formula & symmetry & system & method & work function [eV] & expt. \\
\hline
TiTaC2 & R-3m & (10-14) surface, ending in TiTaC2 over TiTaC2 & r²SCAN & 3.8 & - \\
YScAl$_4$ & F-43m & (111)-oriented surface, 3 Al termination above Sc & r²SCAN & 4.4 & - \\
FeSi-type osmium monosilicide & P2$_1$3 & (111)-oriented surface, Os termination above 3 Si & r²SCAN & 4.7 & - \\
YPd3S4 & Pm-3n & (110) surface, ending in PdS2 over Pd & r²SCAN & 5.8 & - \\
Sc6AsS4 & Cmcm & (001) surface, ending in half a plane of Sc over S and Sc & r²SCAN & 2.2 & - \\
Sc3Cu4Si4 & Immm & (001) surface, ending in half a plane of Sc over 2 Cu & r²SCAN & 3.6 & - \\
Y$_3$Mg$_3$Ir$_2$Pd & P-62m & (11-20)-oriented surface, a half-occupied layer of Mg termination above 2 Y & r²SCAN & 2.9 & - \\
Fe$_3$Al$_{13}$ & R3c & (10-11)-oriented surface, FeAl$_3$ termination above Al & r²SCAN & 4.4 & - \\
monostrontium ruthenate & C222$_1$ & (001)-oriented surface, a half-occupied layer of O termination above SrO, O and Ru & r²SCAN & 3.1 & SrRuO3 (perovskite, Pnma): work function 5.2 eV \\
HoCu4Cd(110) surface & F-43m & 2 Cu termination above HoCu2Cd & r²SCAN & 4.4 & - \\
Y$_4$CON$_2$ & I4/mmm & (001)-oriented surface, Y$_2$N$_2$ termination above Y$_2$CO & r²SCAN & 2.4 & - \\
Na2In & C2221 & (001) surface, ending in Na over Na, Na and In & r²SCAN & 2.4 & - \\
La$_4$ZnIn$_3$ & P4/mmm & (001)-oriented surface, La termination above In, La and Zn & r²SCAN & 3.0 & - \\
BaPt3Au2 & P6/mmm & (11-21) surface, ending in BaPt2Au2 over Pt & r²SCAN & 4.2 & - \\
Heusler CuAuZn$_2$ & - & (111)-oriented surface, Zn termination above Au & r²SCAN & 4.4 & - \\
Chevrel-phase SrMo$_6$S$_8$ & - & (10-11)-oriented surface, S termination above MoS & r²SCAN & 5.5 & - \\